compound	space group	functional	ΔH_f [eV/atom]
hexagonal Al1 C2 Cr4 Ge1	P6̄m2	r²SCAN	-0.07
BaPdAlSi2	I-4m2	r²SCAN	-0.55
CsCuPS4	I4/mcm	r2SCAN+rVV10	-0.66
cubic Pd1 Pt1 Zn1 Zr1	F4̄3m	r²SCAN	-0.82
monoclinic Br12 Ca5 Ge1	C2/m	r2SCAN+rVV10	-2.01
triclinic C₈H₁₂Cd₂O₁₁	P1̄	r2SCAN+rVV10	-0.89
BaAcSbTe	R3m	r2SCAN+rVV10	-1.75
ScCrB4	Pbam	r²SCAN	-0.74
orthorhombic Ce1 La1 S1 Se2	Cmcm	r2SCAN+rVV10	-2.34
monoclinic Al3 C3 Hf2 V4	C2/c	r²SCAN	-0.70
ulexite (NaCaB₅O₆(OH)₆·5H₂O)	-	r2SCAN+rVV10	-1.76
tetragonal Al1 Co4 Fe3	P4/mmm	r²SCAN	-0.31
tetragonal Ag1 Al2 Fe1	P4/mmm	r²SCAN	-0.15
tetragonal As1 Hf2 Si1 Te2	P4̄m2	r2SCAN+rVV10	-0.85
orthorhombic Ag4 In5 Sr2	Immm	r²SCAN	-0.29
orthorhombic Mn1 Ni1 Pd3	Cmcm	r²SCAN	-0.24
orthorhombic Cl8 Co1 Li5	Cmmm	r2SCAN+U	-1.67
tetragonal Cu1 F2 O2 Sr2	I4/mmm	r²SCAN	-2.88
triclinic Mn2 O8 P2 Sr1	P1̄	r2SCAN+U	-2.71
triclinic Cl1 I1 Se1	P1	r2SCAN+rVV10	-0.17
monoclinic Pa1 Po3 Rb2	C2/m	r2SCAN+rVV10	-1.00
monoclinic La2 Na1 O6 Pt1	P2₁/c	r²SCAN	-2.40
hexagonal Li1 Se2 Yb1	P6₃/mmc	r²SCAN	-1.70
orthorhombic Al1 Sc3	Immm	r²SCAN	-0.25
Y3Mg3PdGe2	P-62m	r²SCAN	-0.81
hexagonal Cd1 Y1 Zn1	P6̄2m	r²SCAN	-0.42
orthorhombic Ag1 Am1 Ra1 Se3	Cmcm	r2SCAN+rVV10	-1.62
triclinic C₁₉H₁₇NS	P1̄	r2SCAN+rVV10	0.01
triclinic Ag1 La4 Ru2	P1	r²SCAN	-0.24
Y12Cr5C15	P-62m	r²SCAN	-0.42
monoclinic Ba2 Ge1 S2 Se2	P2₁/m	r2SCAN+rVV10	-1.65
Ag2MgMnCl6	R3	r2SCAN+U	-1.36